Calculated properties

| Formula | System | Theory | Remark | Lower bound on the orders of magnitude by which uptake is faster on Ru(0001) than on SiO2 at 150 °C | Lower bound on the orders of magnitude by which uptake is faster on Ru(0001) than on SiO2 at 250 °C | Lower bound on the orders of magnitude by which uptake is faster on Ru(0001) than on SiO2 at 350 °C | Upper limit of log10 of the uptake rate on Ru(0001) over that on SiO2 at 150 °C | Upper limit of log10 of the uptake rate on Ru(0001) over that on SiO2 at 250 °C | Upper limit of log10 of the uptake rate on Ru(0001) over that on SiO2 at 350 °C |
|---|---|---|---|---|---|---|---|---|---|
| pair of bare Ru(0001) and, as its reference, amorphous SiO2 with 4.1 OH/nm² | initial uptake of RuO4 after the inhibitor 1,3-dimethylimidazol-2-ylidene (100 Pa; a layer with a one-molecule gap in each cell wherever it stays, which leaves SiO2 with none), precursor partial pressure 10 Pa | transition-state theory on rev-vdW-DF2//r2SCAN+rVV10 (no better than guessing on published processes) | this method missed its lab check on sticking probabilities; first steps on ideal surfaces, not a film's selectivity; one patch of a glass that a learned potential made; the limits are for a further step that takes 1 s or no time; the slab has a lower form; this approach missed its lab check on selectivity; uptake on Ru(0001) may be too high; uptake on SiO2 may be too high | 12.2 | 10.7 | 9.6 | 24.7 | 23.1 | 21.9 |